Calculated properties

* PrFe2GaBi (I4mm): LDA (remark: 4f moments left out) density of states within about 0.2 eV of the Fermi energy 1.114 states/eV per atom, near-EF spin polarization -46.84 %, highest spin moment of any atom 0.807 μB
* tetragonal Bi1 Ca1 F1 Hg1 (P4/nmm, #129), using the CaCdBiF cell parameters: PBEsol density of states within about 0.2 eV of the Fermi energy 0.166 states/eV per atom